First-principles data

Na2 Se3 Sn1 (space group P-1) by GGA-PBE (remark: doubtful: it includes the strain energy of another functional's geometry) => formation energy -0.75 eV/atom
ordered Sn0.5Ge0.5Sb2Te4 (space group Cm), two-dimensional crystal, thickness 1 layer by LDA (remark: doubtful: it includes the strain energy of another functional's geometry) => formation energy -0.08 eV/atom
As2 Ni1 Sn1 (space group R3m) by PET-OMat-S (machine-learned potential) => formation energy -0.02 eV/atom
A15 V3Ga by BLYP (remark: doubtful: it includes the strain energy of another functional's geometry) => formation energy -0.10 eV/atom
Hf1 N1 Ti1 (space group Cmmm) by GGA-PBEsol => formation energy -1.43 eV/atom
Hf1 O8 Si2 Sn1 (space group Imm2) by SevenNet-l3i5 (machine-learned potential) => formation energy -2.45 eV/atom
Bi1 Sb3 Sn2 Te8 (space group Cm) by rev-vdW-DF2 => formation energy -0.20 eV/atom
ordered MgS0.5Te0.5 (space group P3m1) by r²SCAN (remark: doubtful: it includes the strain energy of another functional's geometry) => formation energy -1.30 eV/atom
ordered Mg0.125Cd0.125Zn0.75O (space group Cm) by SevenNet-l3i5 (machine-learned potential) => formation energy -1.52 eV/atom
ordered GaTe0.25Se0.25S0.5 (space group Cm) by MACE-MPA-0+D3(BJ) (machine-learned potential) => formation energy -0.56 eV/atom
Mo1 Se1 Te1 (space group R3m), two-dimensional crystal, thickness 1 layer by LDA (remark: doubtful: it includes the strain energy of another functional's geometry) => formation energy -0.44 eV/atom
Ag1 Li2 Sn1 (space group Fm-3m) by revPBE (remark: doubtful: it includes the strain energy of another functional's geometry) => formation energy -0.24 eV/atom